HSE06 gives C1 Hf3 N2 Ti3 (space group P31m) a density of states within about 0.2 eV of the Fermi energy of 0.679 states/eV per atom. PBEsol predicts that VAg3 (space group P63/mmc) has a magnetization M of 0.0 μB per atom. WC predicts that Hf3Au5 (space group P4/mmm) (remark: doubtful: it includes the strain energy of another functional's geometry) has a formation energy of -0.6 eV per atom. rSCAN predicts that Au3 V1 (space group P63/mmc) has a maximum local spin moment of 2.582 Bohr magnetons. r2SCAN predicts that Ge1 Pb2 Si1 Sr2 (space group Imma) (remark: doubtful: it includes the strain energy of another functional's geometry) has a formation energy of -0.2 eV per atom. HSE06+D3(BJ) predicts that C18H10Cl2 (space group P-1) (at 2 GPa) has a calculated band-gap energy of 1.6 eV. MACE-MPA-0 (machine-learned potential) gives Ag1 Al2 In1 O4 (space group P-6m2) a formation energy of -2.2 eV per atom. HSE06 predicts that B2 In1 N4 Sc1 (space group P4/mmm) has a density of states within about 0.2 eV of the Fermi energy of 0.118 states/eV per atom.